Computed values

| Crystal | Space group | System | Method | Remark | Result |
|---|---|---|---|---|---|
| Sr-åkermanite (strontium magnesium disilicate) | P-42_1m | - | r²SCAN | doubtful | harmonic mean of the directional hole effective masses 3.431 mₑ |
| MgLu2TiO6 | R-3 | - | r2SCAN+rVV10 | - | harmonic mean of the directional hole effective masses 0.965 mₑ |
| Cu3VSTe3 | R3m | - | TASK | - | harmonic mean of the directional hole effective masses 0.428 mₑ |
| BaAu2SnSe2S2 | C2 | - | GGA-PBEsol | - | harmonic mean of the directional hole effective masses 0.499 mₑ; mixing enthalpy with respect to I222 BaAu2SnS4 and I222 BaAu2SnSe4 5.261 meV/atom |
| Ba2SrCaS4 | Cmmm | - | GAM | - | harmonic mean of the directional hole effective masses 0.628 mₑ; modulus of rigidity (Hill average) 27.60 GPa; E_Hill 68.47 GPa; max. Γ phonon freq. (computed cell) 258.4 cm⁻¹; mixing enthalpy with respect to Cmmm Sr3CaS4 and Cmmm Ba3CaS4 35.23 meV/atom; ν (Hill average) 0.240 |
| CsMnBiCl6 | P312 | - | GGA-PBEsol | doubtful | harmonic mean of the directional hole effective masses 4.401 mₑ |
| strontium pyroniobate | C2/m | - | r2SCAN+D3(BJ) | - | harmonic mean of the directional hole effective masses 1.967 mₑ |
| Al2SiO5 | Cmcm | - | HSE | - | harmonic mean of the directional hole effective masses 1.953 mₑ |
| Sn2Ge8S2Te7Se | Pm | - | GGA-PBEsol | doubtful: the gap is so narrow that the bands may be inverted | harmonic mean of the directional hole effective masses 0.063 mₑ |
| Ag4Si2SeSTe4 | Cm | - | GGA-PBEsol | doubtful: the gap is so narrow that the bands may be inverted | harmonic mean of the directional hole effective masses 0.517 mₑ |
| Mg2Hg4MnZnTe8 | I-42m | - | HISS | - | harmonic mean of the directional hole effective masses 0.219 mₑ; largest local spin magnetic moment μ_spin 4.689 μB |
| Li6Ac2AsP3 | Cm | - | r²SCAN | - | harmonic mean of the directional hole effective masses 0.421 mₑ; modulus of rigidity (Hill average) 41.45 GPa; E_Hill 99.12 GPa; mixing enthalpy with respect to P-3m1 Li3AcP2 and P-3m1 Li3AcAs2 1.969 meV/atom; ν (Hill average) 0.196; speed of sound (longitudinal, polycrystalline) 4.818 km s⁻¹ |
| Fe2Si8As3P5 | P1 | - | MGGAC | doubtful | harmonic mean of the directional hole effective masses 2.154 mₑ |
| AgGaP2Se4S2 | C2 | - | mTASK | doubtful | harmonic mean of the directional hole effective masses 1.143 mₑ |
| RbVN2 | I-42d | - | optB86b-vdW | - | harmonic mean of the directional hole effective masses 0.429 mₑ |
| YAgZrS4 | Imma | - | r²SCAN | - | harmonic mean of the directional hole effective masses 0.443 mₑ; median optical transition energy E_med 4.727 eV |
| Cs6GaBAs4 | C2 | - | PBEsol+D3(BJ) | doubtful | harmonic mean of the directional hole effective masses 1.231 mₑ |
| Ta2SnO6 | C2/m | - | r2SCAN+rVV10 | - | harmonic mean of the directional hole effective masses 1.565 mₑ |
| Zr4SeS7 | R3m | - | HSE | - | harmonic mean of the directional hole effective masses 0.578 mₑ; mixing enthalpy with respect to Fd-3m ZrS2 and Fd-3m ZrSe2 0.622 meV/atom |
| LiFeTi2O6 | R3 | - | r²SCAN | not the ground state | harmonic mean of the directional hole effective masses 2.035 mₑ; modulus of rigidity (Hill average) 79.65 GPa; E_Hill 205.4 GPa; elastic constant C11 307.0 GPa; elastic constant C12 132.3 GPa; elastic constant C13 83.90 GPa |
| MoSSe | R3m | two-dimensional crystal, N = 4 layers | r2SCAN+D3(BJ)+SOC | - | harmonic mean of the directional hole effective masses 0.777 mₑ |
| IrBr3 | C2/m | - | r2SCAN+rVV10 | - | harmonic mean of the directional hole effective masses 1.314 mₑ |
| Li2TeI6 | R-3 | sheet, 2 layers | r2SCAN+D3(BJ) | - | harmonic mean of the directional hole effective masses 1.807 mₑ |
| HgIn2PbBr4 | C2/m | - | GGA-PBEsol | - | harmonic mean of the directional hole effective masses 0.476 mₑ; max. Γ phonon freq. (computed cell) 130.6 cm⁻¹ |
| K2CuIrH6 | P-3m1 | - | HSE | doubtful | harmonic mean of the directional hole effective masses 1.655 mₑ |
| FrK2Ag3Bi2 | R-3m | - | GGA-PBEsol | doubtful | harmonic mean of the directional hole effective masses 0.415 mₑ |
| Al4PAs2Sb | I-4 | - | optB88-vdW | - | harmonic mean of the directional hole effective masses 0.247 mₑ |
| NaCu3ZrTeSeS2 | Cm | - | LMBJ | - | harmonic mean of the directional hole effective masses 0.926 mₑ |
| RhTeBr | R3m | - | LDA+U | - | harmonic mean of the directional hole effective masses 1.245 mₑ |
| BeZnTe2 | Pna21 | - | HLE17 | - | harmonic mean of the directional hole effective masses 0.406 mₑ |
| cadmium bromide | R-3m | two-dimensional crystal, N = 2 layers | r2SCAN+rVV10 | - | harmonic mean of the directional hole effective masses 0.915 mₑ |
| CsK2AsO4 | I-42m | - | r2SCAN+D3(BJ) | doubtful | harmonic mean of the directional hole effective masses 3.455 mₑ |